Calculated properties

Cs2Rb2AuI2Cl (No. 10) by GGA-PBEsol => speed of sound (shear waves, polycrystal) 1.129 km/s, Debye temperature (elastic) 104.7 K
ScInN2 (No. 129), biaxially strained by -1.5% in the (001) plane by SevenNet-0 (machine-learned potential) => average volume per atom 12.0 A^3/atom
TiSi5C6 (No. 156) by r²SCAN+D3(BJ) => hole effective mass (harmonic mean over directions) 0.854 m₀
Ir2Al3 (No. 139) by r2SCAN meta-GGA (remark: without LO-TO splitting) => ω_max(Γ) 419 cm-1
NbNi (P4/mmm) by GGA-PBEsol => enthalpy of formation -0.17 eV per atom; vs measured: NbNi (phase not stated): formation enthalpy = -45.2 kJ/mol
InGa2BSb3P (No. 8), biaxially strained by +1% in the (010) plane by CAM-B3LYP => average volume per atom 25.6 A^3/atom
zinc tin antimonide (No. 115) by DFT-LDA => average volume per atom 30.1 A^3/atom
Na2PtI6 (No. 148), +1.5% strain applied along the [11-20] axis by PET-OMat-S+D3(BJ) (machine-learned potential) (remark: without LO-TO splitting) => ω_max(Γ) 173 cm-1
Y2Sc2Sn2N (No. 139) by r²SCAN+SOC => electronic density of states near the Fermi level (within about 0.2 eV) 0.886 states/eV per atom
WMoSe4 (No. 8), 6 GPa by HSE06+D3 => lowest ω_opt(Γ) (< 0 if imaginary) 110.0 cm-1
Cd3ZnO4 (No. 215), biaxially strained by +1% in the (110) plane by GGA-PBEsol (remark: without LO-TO splitting) => ω_max(Γ) 487 cm-1
Al3NP2 (No. 44), 5 GPa by GGA-PBEsol (remark: without LO-TO splitting) => ω_max(Γ) 689 cm-1
Mg3Zn4S5Se2 (No. 160) by HSE06 hybrid DFT => calculated bandgap 2.99 eV
Ba2MgSeO6 (Fm-3m) by r2SCAN meta-GGA => me* 0.33 m₀
Ca2In4S7O (R3m) by r²SCAN+D3(BJ)-ATM (remark: doubtful: it includes the strain energy of another functional's geometry) => enthalpy of formation -1.35 eV per atom
K5ClI4 (No. 71) by HSE06 hybrid DFT => enthalpy of formation -1.76 eV per atom